Calculated properties

the gas-phase dissociation InMe2(NSi2H6) → InMe(NSi2H6) + CH3 by PBE0-D3(BJ)//ωB97X-D3(BJ) (remark: not checked against measurements) => bond dissociation energy at 0 K 2.61 eV
gas-phase dissociation WO2(NEtMe)2 → WO(NEtMe)2 + O by ωB97M-V//ωB97X-D3(BJ) (remark: not checked against measurements) => bond dissociation energy at 0 K 7.04 eV
gas-phase dissociation InCl3(PMe3) → InCl2(PMe3) + Cl by B2GP-PLYP-D3(BJ)//ωB97X-D3(BJ) (remark: not checked against measurements) => bond dissociation energy at 0 K 4.03 eV
W(OH)3 + OH dissociation channel of the isolated W(OH)4 molecule by B2GP-PLYP-D3(BJ)//ωB97X-D3(BJ) (remark: not checked against measurements; a ground state's spin is unsure) => bond dissociation energy at 0 K 4.50 eV
the gas-phase dissociation CHF2CHF → CHF2CF + H, parent molecule: 1,2,2-trifluoroethyl radical by ωB97M-V//ωB97X-D3(BJ) (remark: not checked against measurements) => bond dissociation energy at 0 K 4.00 eV
gas-phase dissociation RuCp(allyl)(CO) → Ru(allyl)(CO) + Cp by PBE0-D3(BJ)//ωB97X-D3(BJ) (remark: not checked against measurements) => bond dissociation energy at 0 K 4.20 eV
CFBr + CF2 dissociation channel of the isolated C2F3Br molecule, parent molecule: bromotrifluoroethylene by r2SCAN-D4//ωB97X-D3(BJ) (remark: not checked against measurements) => bond dissociation energy at 0 K 3.74 eV
reaction TiCl3(O2CH)(g) → TiCl2(O2CH)(g) + Cl(g) by r2SCAN-D4//ωB97X-D3(BJ) (remark: not checked against measurements) => bond dissociation energy at 0 K 3.63 eV